First-principles data

1. orthorhombic BaCaTa2O7 [Immm]: DFT-r2SCAN bulk over shear modulus 1.85, longitudinal sound speed 5.87 km/s, transverse sound speed 3.29 km/s, mean sound speed 3.66 km/s, Debye temperature 452 K, minimum lattice thermal conductivity 1.2 W/(m K)
2. monoclinic Ba2Cu(AsO4)2 [C2/m]: DFT-r2SCAN electron density of states mass 10 m_e, effective density of conduction states at 300 K 8.4e+20 per cm³, distance to the next conduction band of its spin 1.72 eV, hole mass 17 m_e, hole density of states mass 11 m_e, effective density of valence states at 300 K 9.1e+20 per cm³